DFT results

Li2Mg (Cmcm) by DFT (LDA) => density of states within about 0.2 eV of the Fermi level 0.474 states/eV per atom